{"compound": "V₅Ru", "space_group": "P4/mmm", "method": "SevenNet-0 (machine-learned potential)", "shear modulus (Hill average) [GPa]": 32.21, "Young's modulus (Hill average) [GPa]": 91.73, "elastic constant C11 [GPa]": 263.3, "elastic constant C12 [GPa]": 181.4, "elastic constant C13 [GPa]": 166.0, "elastic constant C33 [GPa]": 256.3}
{"compound": "NbMnNi₂", "space_group": "I4/mmm", "method": "MACE-MPA-0 (machine-learned potential)", "shear modulus (Hill average) [GPa]": 71.96, "Young's modulus (Hill average) [GPa]": 187.2, "elastic constant C11 [GPa]": 185.2, "elastic constant C12 [GPa]": 115.3, "elastic constant C13 [GPa]": 142.6, "elastic constant C33 [GPa]": 299.0}